First-principles data

Within vdW-DF2, Ti2WCu (110) (P4/mmm) (d_slab = 4.5 Å) (remark: doubtful: it includes the strain energy of another functional's geometry) is found to have a surface energy of 1.88 J/m2.
In substituting for Ag in AgAlO2 (P63/mmc) (25% In) was studied in hybrid DFT (HSE06), where its calculated gap between filled and empty levels equals 0.077 eV.
Within DFT (PBEsol), V2AlN (R-3m) is found to have a density of states within about 0.4 eV of the Fermi level of 0.929 states/eV per atom.
KRh2P2 (100) (I4/mmm) (d_slab = 3.9 Å) was studied in DFT (PBEsol), where its work function equals 4.39 eV.
Within PET-OMat-S (machine-learned potential), Au substituting for Pd (site 1 of 2) in TiAl3-type Pd3In (I4/mmm) (1 in 24) is found to have a substitution energy of 0.08 eV.
CoPd (11-20) (P-6m2) (d_slab = 4.0 Å) was studied in HSE12s, where its largest spin moment on one atom equals 2.620 μB.
The Au_{Ag} defect in LaAg4Zn (F-43m) (substituted fraction x = 1/16) was studied in hybrid DFT (HSE06), where its density of states within about 0.4 eV of the Fermi level equals 0.394 states/eV per atom.
A (110) film of HoPO4 (about 10 Å thick) was studied in DFT (PBEsol), where its largest spin moment on one atom equals 3.880 μB.
Within TM, KTiS2 (11-20) (R3m) (d_slab = 7.1 Å) is found to have an ionization energy of 2.09 eV.
The (001) surface of SiGe (C2/m) (6.7 Å film, hydrogen-capped) was studied in DFT (PBEsol) (remark: doubtful: the cell's symmetry or starting geometry may have kept it from a lower structure), where its electron affinity equals 3.46 eV.
Within MACE-MPA-0+D3(BJ) (machine-learned potential), In2PAs (Pmn2_1) is found to have a formation energy of -0.18 eV/atom.
Within DFT (r2SCAN), Ru3Ir2Ni (P3m1) is found to have a volume of 13.3 Å³/atom.